DFT results

intermetallic SrMg2Au4Al (R-3m, no. 166) by r2SCAN => mean Bader basin volume (Sr) 20.1 Å³, mean Bader basin volume (Mg) 6.3 Å³, mean Bader basin volume (Au) 31.3 Å³, mean Bader basin volume (Al) 7.5 Å³
Na2CuNbS4 (sodium copper niobium sulfide) (P-42m, no. 111) by r2SCAN+rVV10 => electrons per atom (filled shells, Cu 3d) 9.6, band centre from the valence band top (filled shells, Cu 3d) -1.67 eV, electrons per atom (filled shells, Nb 4d) 4.0, electrons per atom (filled shells, S 3p) 4.8, band centre from the valence band top (filled shells, S 3p) -2.31 eV
intermetallic Hf2TaIr (P4/mmm, no. 123) by r2SCAN => energy of formation -0.50 eV per atom
intermetallic Ti2NbIr (P42/mmc, no. 131) by r2SCAN => sizes of spin moments (with spin-orbit coupling, Ti) 0.34 μB